Calculated properties

PBEsol predicts that CdTlRbSe2 (space group C2/m) has a lowest Γ-point phonon frequency excluding acoustic modes (imaginary reported as negative) of 18.93 1/cm.
HSE06 gives the (100) surface of HgP2 (space group Pna21) (9.8 Å film) an electron affinity χ of 3.31 eV.
r²SCAN gives PdRhTi4 (space group P4/mmm) an a of 3.064 Å and a c of 9.953 Å.
r²SCAN predicts that lanthanum-site zirconium (Zr(La)) in FeLaBa2O6 (space group Fm-3m) (1-in-4 replacement) (remark: doubtful: two programs disagree under PBEsol) has a ΔV/V (per-atom volumes) of -1.971 %.
PET-OMAD-S (machine-learned potential) predicts that B4PAsBi2 (space group R3m) has an average volume per atom of 16.2 Å³ per atom.
r²SCAN gives AlCuSrN (space group P4/nmm) a theoretical band gap of 0.00 eV.
PBEsol gives a neutral missing lanthanum atom (v(La)) (8-fold site) in Sn3InLa3 (space group P-1) (relative to the pure elements, supercell of 28 atoms) an energy of formation of 2.82 eV.
r²SCAN predicts that Pd8Sn (space group I4/mmm) has an average volume per atom of 15.4 Å³ per atom.
rev-vdW-DF2 gives a neutral native tellurium interstitial (Te(i)) in ordered GaTe0.375Se0.625 (space group Pm) (relative to the pure elements, supercell of 32 atoms) (remark: doubtful: it includes the strain energy of another functional's geometry) an energy of formation of 2.02 eV.
MACE-MPA-0 (machine-learned potential) gives Al5IrNiCo2Pt (space group Cm) an arithmetic mean of the Voigt and Reuss shear moduli of 69.74 GPa, an E_VRH of 186.7 GPa, a highest Γ-point phonon frequency of the simulation cell of 367.0 1/cm, a VRH Poisson's ratio of 0.339, a longitudinal wave velocity of the polycrystalline aggregate of 5.614 km/s and a polycrystalline shear wave velocity of 2.772 km/s.
PET-OMAD-S (machine-learned potential) gives Ba2PtGa (space group R3m) (remark: without LO-TO splitting) an ω_max(Γ) of 170 1/cm.
MS1 gives rubidium-site barium (Ba(Rb)) in LiRbTe (space group P4/nmm) (1-in-16 replacement) a largest local magnetic moment (spin contribution) of 0.070 Bohr magnetons.
r2SCAN+rVV10 gives BiAu2BaSb(100) (space group P4/nmm) (9.9 Å thick) a theoretical band gap of 0.00 eV.
r²SCAN gives Sn2Co2Ca (space group I4/mmm) an a of 4.210 Å, a c of 11.16 Å, a density of 6.638 g cm⁻³, a mean nearest-neighbor separation of 2.649 Å and a minimum distance between any two atoms of 2.480 Å.
HSE06 gives CsBr3(11-20) (space group R-3m) (16.0 Å thick) an electron affinity χ of 3.94 eV.
HSE06 predicts that NiBaF6(11-20) (space group R-3m) (3.7 Å thick) has a mean nearest-neighbor separation of 1.891 Å, a geometric slab thickness excluding atomic radii of 2.455 Å and a minimum distance between any two atoms of 1.769 Å.
PET-OMat-S (machine-learned potential) gives VNiO4 (space group C2/c) an average volume per atom of 12.0 Å³ per atom.
AM05 gives a neutral mercury antisite on the selenium site (Hg(Se)) (site 5 of 7) in Hg2Cd5Se7 (space group P1) (relative to the pure elements, supercell of 28 atoms) (remark: doubtful: it includes the strain energy of another functional's geometry) an energy of formation of 3.18 eV.
MS-PBEl gives PdPt2Ge4(11-20) (space group R-3m) (6.0 Å thick) a density of states within about 0.2 eV of the Fermi energy of 0.466 states/eV per atom.
rev-vdW-DF2 predicts that a neutral Pt vacancy (site 3 of 4) in Pt4SSe4Te3 (space group Pm) (24-atom cell) has a density of states within about 0.4 eV of the Fermi energy of 0.340 states/eV per atom.
r²SCAN gives ordered CdHgSi0.5Ge0.5Se4 (space group C2) a formation energy per atom of -0.47 eV per atom.
PBEsol predicts that Hf substituting for Sc (3-fold site) in Sc3P (space group Pnma) (1 in 24) has a density of states within about 0.4 eV of the Fermi energy of 1.071 states/eV per atom.
r²SCAN gives W4Ta (space group I4/m) an average volume per atom of 16.2 Å³ per atom.
HSE06 gives Cu2NiCo (space group P-6m2) a density of states within about 0.4 eV of the Fermi energy of 0.263 states/eV per atom, a degree of spin polarisation around EF of -13.82 % and a largest local magnetic moment (spin contribution) of 2.104 Bohr magnetons.